Calculated properties

According to r2SCAN+U, CoAc2TlO6 [P4mm, #99] has an E(VB) − E(VB−1) in the spin channel of the valence-band maximum of 0.60 eV.